Computed values

When Fe₂Pd₃Cu in P4/mmm, No. 123 is calculated with r2SCAN, the logarithmic derivative of the magnetic moment with respect to volume is 0.30 and the bulk modulus B is 174 GPa.